When ScBi3Se6 (R3m) is calculated with DFT (LDA), the electron effective mass is 0.16 m0.

We ran DFT-PBEsol on SrPb4SeS4 (Imm2) (remark: doubtful) and found that its electron effective mass is 0.24 m0.

When Ga5AlP3As3 (P3m1) is calculated with r2SCAN+D3(BJ) (remark: doubtful), the electron effective mass is 0.14 m0.

When Ca3MgPBiI2 (Pm) is calculated with DFT-PBEsol, the electron effective mass is 0.41 m0.

When ScInGaAl3P6 (P3) is calculated with DFT-HSE06, the electron effective mass is 0.48 m0.

When InAlGa2O6 (Cm) is calculated with r2SCAN+rVV10, the electron effective mass is 0.28 m0.

When BeZn4S4Te (R3m) is calculated with DFT-PBEsol (remark: doubtful: the gap is so narrow that the bands may be inverted), the electron effective mass is 0.17 m0.

We ran SG4 on Rb2AuCl (R-3m) and found that its electron effective mass is 0.44 m0.

We ran PBEsol+D3(BJ)+SOC on Sr3PCl3 (Pm-3m) and found that its electron effective mass is 0.44 m0.

We ran DFT-PBEsol on ordered Lu2Se1.5S1.5 (Pmc21) and found that its electron effective mass is 0.32 m0.

We ran r2SCAN+SOC on BaSrTiSe4 (P21/m) and found that its electron effective mass is 1.40 m0.

When Sr3GeO4 (Amm2) is calculated with DFT-r2SCAN (remark: doubtful), the electron effective mass is 0.48 m0.

When Zn3S2Te (Imm2) is calculated with DFT (LDA), the electron effective mass is 0.13 m0.

When AgLu2AsSe2 (I-4m2) is calculated with optB88-vdW, the electron effective mass is 0.93 m0.

We ran TASK on Cs2SrPbCl6 (Fm-3m) and found that its electron effective mass is 0.78 m0.

We ran DFT-PBEsol on CsAu2RhCl6 (R-3) and found that its electron effective mass is 1.34 m0.

We ran SCAN on NaLiTa2S4 (P-3m1) and found that its electron effective mass is 0.52 m0.

We ran WC+SOC on LiBeZrAu (F-43m) and found that its electron effective mass is 1.01 m0.

When Ca2Zn5O7 (R3m) is calculated with DFT-r2SCAN, the electron effective mass is 0.28 m0.

We ran TASK on BaLuO6I (P312) and found that its electron effective mass is 0.88 m0.

We ran DFT-PBEsol on Na2SnCd2Te4 (C2/m) and found that its electron effective mass is 0.25 m0.

We ran vdW-DF-cx on CdAlSiN3 (P21) and found that its electron effective mass is 0.36 m0.

We ran DFT-r2SCAN on Li4SrBi2 (R-3m) and found that its electron effective mass is 0.35 m0.

When GaAlNP (Cc) is calculated with DFT-HSE06 (remark: doubtful), the electron effective mass is 0.33 m0.